First-principles data

At the PET-OMat-S (machine-learned potential) level, Cu5PbSn in P4/mmm, tetragonal shows a formation enthalpy of 0.16 eV atom⁻¹.
According to PET-OMat-S (machine-learned potential), Fe6IrPtTi8 in I4/mmm, tetragonal has a formation enthalpy of -0.51 eV atom⁻¹.